| Compound | Symmetry | Functional | Formation energy relative to the convex hull [meV atom⁻¹] | Cohesive energy of the solid [eV/atom] | Mass per unit volume [g/cm3] |
|---|---|---|---|---|---|
| Cs4In2S5 | P-1, #2 | r2SCAN+rVV10 | 0.0 | 3.44 | 4.06 |